Simulation summary

The reaction C6H6N* + H2O → aniline + OH* at a full inhibitor layer of aniline (bound by aniline + OH* → C6H6N* + H2O; 4.2 per nm²) on amorphous HfO2 with 6.7 OH/nm² (cell footprint 1.19 nm², gas pressure set to 10 Pa) was studied in transition-state theory on HSE06-D3(BJ)//r2SCAN+rVV10 (remark: r2SCAN+rVV10 missed its lab check on layers' densities and losses; a higher saddle may lie on the way; one patch of a glass that a learned potential made), where its Arrhenius activation energy of the reaction from the adsorbed state at 250 °C equals 0.72 eV, its log k (base 10, k in s⁻¹) for the surface reaction from the adsorbed state at 250 °C equals 5.5, its log10(k_rev/s⁻¹) at 250 °C equals 8.8 and its log10 of the reactive uptake coefficient at 250 °C equals -2.9.
Within transition-state theory on optB88-vdW//r2SCAN+rVV10, the reaction [C6H6N]* + Hf(MeCp)2Me2 → Me* + [C6H6N]Hf(MeCp)2Me (Hf(MeCp)2Me2 = dimethylbis(methylcyclopentadienyl)hafnium) at a full inhibitor layer of aniline (bound by aniline → C6H6N* + ½ H2; 5.4 per nm²) on bare Cu(111) (1.48 nm² cell, gas at 10 Pa) (remark: not checked against measurements; a surface atom is drawn up, over an unknown barrier; an inhibitor lifts off the surface, over an unknown barrier; an unconfirmed saddle; with estimated vibrations) is found to have an Arrhenius activation energy of the reaction from the adsorbed state at 250 °C of 1.51 eV, a log k (base 10, k in s⁻¹) for the surface reaction from the adsorbed state at 250 °C of -2.3, a log10(k_rev/s⁻¹) at 250 °C of 7.6 and a log10 of the reactive uptake coefficient at 250 °C of -17.2.
Within transition-state theory on optB88-vdW//r2SCAN+rVV10, the reaction Mo(CO)6 → Mo(CO)5* + CO* at a full inhibitor layer of acetylacetone (enol) (bound by Hacac → C5H7O2* + ½ H2; 3.4 per nm²) on bare (100) face of TiN (cell footprint 1.78 nm², gas pressure set to 10 Pa) (remark: not checked against measurements; its electronic state is in doubt; with estimated vibrations) is found to have an Arrhenius activation energy of the reaction from the adsorbed state at 250 °C of 1.55 eV, a log k (base 10, k in s⁻¹) for the surface reaction from the adsorbed state at 250 °C of -4.4 and a base-10 logarithm of the per-site forward rate in s⁻¹ at 250 °C, assuming no reverse reaction of -12.9.
Within transition-state theory on optB88-vdW//r2SCAN+rVV10, the reaction [C6H5O3P]H* + Ru(EtCp)2 → [C6H5O3P]Ru(EtCp)* + EtCpH (Ru(EtCp)2 = bis(ethylcyclopentadienyl)ruthenium) at a full inhibitor layer of phenylphosphonic acid (bound by PhPO3H2 + OH* → PC6H6O3* + H2O; 3.4 per nm²) on amorphous SiO2 with 4.1 OH per nm² (1.45 nm² cell, gas at 10 Pa) (remark: not checked against measurements; from a constrained structure, not a true saddle; one patch of a glass that a learned potential made; the slab has a lower form; with estimated vibrations) is found to have an Arrhenius activation energy of the reaction from the adsorbed state at 250 °C of 2.12 eV, a log k (base 10, k in s⁻¹) for the surface reaction from the adsorbed state at 250 °C of -9.3, a log10(k_rev/s⁻¹) at 250 °C of 1.8 and a log10 of the reactive uptake coefficient at 250 °C of -20.2.
The reaction [C4H9S]* + TaCl5 → Cl* + [C4H9S]TaCl4 at a full inhibitor layer of butanethiol (bound by BuSH → C4H9S* + ½ H2; 6.1 per nm²) on clean tungsten (110) surface (cell footprint 1.48 nm², gas pressure set to 10 Pa) was studied in transition-state theory on rev-vdW-DF2//r2SCAN+rVV10 (remark: not checked against measurements; from a constrained structure, not a true saddle; with estimated vibrations), where its Arrhenius activation energy of the reaction from the adsorbed state at 400 °C equals 3.66 eV, its log k (base 10, k in s⁻¹) for the surface reaction from the adsorbed state at 400 °C equals -15.3 and its log10 of the reactive uptake coefficient at 400 °C equals -28.6.
Within transition-state theory on optB88-vdW//r2SCAN+rVV10, the reaction Ru(EtCp)2 → C14H17Ru* + H* (by C-H scission; Ru(EtCp)2 = bis(ethylcyclopentadienyl)ruthenium) at a full inhibitor layer of (dimethylamino)dimethyl(octyl)silane (bound by SiMe2(nOct)(NMe2) → SiC12H28N* + ½ H2; 1.9 per nm²), less one molecule per cell, on clean ruthenium (0001) surface (cell footprint 1.57 nm², gas pressure set to 10 Pa) (remark: not checked against measurements; the reference layer relaxed to a lower form; with estimated vibrations) is found to have an Arrhenius activation energy of the reaction from the adsorbed state at 250 °C of 0.93 eV, a log k (base 10, k in s⁻¹) for the surface reaction from the adsorbed state at 250 °C of 3.9, a log10(k_rev/s⁻¹) at 250 °C of 6.0 and a log10 of the reactive uptake coefficient at 250 °C of -2.0.